First-principles data

an O vacancy with added Cl near the interface of Al2O3 on As-terminated In0.5Ga0.5As(001) (1.0 Å into the amorphous Al2O3 from interface 1, the upper As-terminated (001) face of In0.5Ga0.5As against Al2O3) was studied in TASK (remark: one site in one model; a metastable level in HSE06; the defect moves or rebonds away from this site; includes a wider rearrangement of the stack; the same calculation in HSE06 missed its lab check), where its Fermi level position above the In<sub>0.5</sub>Ga<sub>0.5</sub>As VBM where the stable charge state changes between 0 and -1 equals 0.45 eV.
Within TASK, a single indium vacancy near the interface of fully strained In<sub>0.5</sub>Ga<sub>0.5</sub>As on (001)-oriented InP (depth in InP = 0.8 Å relative to interface 1, first-shell neighbours 2×As, 2×P) (remark: one site in one model; one charge is only metastable; the defect moves or rebonds away from this site; not converged with the cell's size; the same calculation in HSE06 missed its lab check) is found to have a Fermi level position above the In<sub>0.5</sub>Ga<sub>0.5</sub>As VBM where the stable charge state changes between +3 and +1 of -0.22 eV and a Fermi level position above the In<sub>0.5</sub>Ga<sub>0.5</sub>As VBM where the stable charge state changes between +2 and +1 of -0.43 eV.